At the HSE06 level, Cd substituting for Au in FrKAu4P2 (I-4m2) (1 in 16) shows a calculated maximum gap around the Fermi energy of 1.162 eV and a calculated gap between the highest occupied and lowest unoccupied levels of 0.000 eV.
At the M06-SX level, VTiO3 (R-3) shows a calculated maximum gap around the Fermi energy of 1.759 eV, a calculated gap between the highest occupied and lowest unoccupied levels of 1.759 eV and a maximum spin magnetic moment on a single atom of 2.490 μ_B.
According to AM05, the point defect Mo_Zr in orthorhombic perovskite strontium zirconium oxide (Pnma) (x_Mo = 25%) (remark: doubtful: the moment doesn't fit the electron count, so bands are partly filled on this k-mesh) has a calculated maximum gap around the Fermi energy of 1.844 eV and a calculated gap between the highest occupied and lowest unoccupied levels of 0.000 eV.
At the HSE06 level, the point defect V_O^{0} (next to 2 Si) in SnHfSi2O8 (Cmmm) (supercell size: 24 atoms) shows a calculated maximum gap around the Fermi energy of 1.852 eV and a calculated gap between the highest occupied and lowest unoccupied levels of 1.229 eV.
According to HSE06, Li substituting for Mg (site 2 of 2) in Mg2SnZnO4 (Pm) (6.25% Li) has a calculated maximum gap around the Fermi energy of 1.821 eV and a calculated gap between the highest occupied and lowest unoccupied levels of 0.000 eV.
At the r2SCAN level, the point defect I_Cl (site 1 of 2) in Bi2STeCl2 (P3m1) (substituted fraction x = 1/8) shows a calculated maximum gap around the Fermi energy of 1.119 eV and a calculated gap between the highest occupied and lowest unoccupied levels of 1.119 eV.
According to DD-RSH-CAM, W3MoS2Se6 (P-6m2) has a calculated maximum gap around the Fermi energy of 1.238 eV and a calculated gap between the highest occupied and lowest unoccupied levels of 1.238 eV.
According to HSE06, a neutral Cu interstitial in Y2CS (R-3m) (28-atom cell) has a calculated maximum gap around the Fermi energy of 0.419 eV and a calculated gap between the highest occupied and lowest unoccupied levels of 0.000 eV.
At the HSE06 level, a neutral Te-on-S antisite (site 1 of 2) in Ge7S2Se4Te (Cm) (42-atom cell) shows a calculated maximum gap around the Fermi energy of 0.386 eV and a calculated gap between the highest occupied and lowest unoccupied levels of 0.386 eV.
According to HSE06, S substituting for O (site 2 of 4) in SrBi2O4 (C2/m) (12.5% S) has a calculated maximum gap around the Fermi energy of 3.230 eV and a calculated gap between the highest occupied and lowest unoccupied levels of 3.230 eV.
At the r2SCAN level, the point defect As_Nb^{0} in AsNbO4 (Pc) (supercell size: 24 atoms) shows a calculated maximum gap around the Fermi energy of 2.144 eV and a calculated gap between the highest occupied and lowest unoccupied levels of 2.144 eV.
At the GLLB-SC level, the point defect Bi_As (site 1 of 4) in ordered Ga0.75Al0.25As (P3m1) (substituted fraction x = 1/16) shows a calculated maximum gap around the Fermi energy of 0.715 eV and a calculated gap between the highest occupied and lowest unoccupied levels of 0.715 eV. In experiments on Ga0.75Al0.25As (alloy, F-43m), the band gap is 1.81 eV (film, 300 K, direct, reflectivity).
According to LDA, NiS6F2 (C2/m) has a calculated maximum gap around the Fermi energy of 0.626 eV and a calculated gap between the highest occupied and lowest unoccupied levels of 0.626 eV.
At the HISS level, the point defect V_Mo^{0} (next to 1 S and 5 Se) in a sheet of Mo3S2Se4 (supercell size: 27 atoms) shows a calculated maximum gap around the Fermi energy of 0.696 eV and a calculated gap between the highest occupied and lowest unoccupied levels of 0.696 eV.
According to HSEsol, a sheet of ordered W0.5Mo0.5S2 has a calculated maximum gap around the Fermi energy of 2.279 eV and a calculated gap between the highest occupied and lowest unoccupied levels of 2.279 eV.
At the HSE06 level, Cu2Al2STe3 (C2) shows a calculated maximum gap around the Fermi energy of 2.061 eV and a calculated gap between the highest occupied and lowest unoccupied levels of 2.061 eV.